Crystal & Case & Theory & net Bader charge on O in the ground state [e] & Change in O Bader charge relative to the perfect crystal [e] \\
\hline
rutile tin dioxide & $\mathrm{Nb_{Sn}}$-$\mathrm{Vac_{Sn}}$ associate, charge -3, atom: O with 1 Nb at 1.82 Å and 1 Sn at 2.00 Å, 1.8 Å from the defect & r²SCAN & -1.11 & 0.18 \\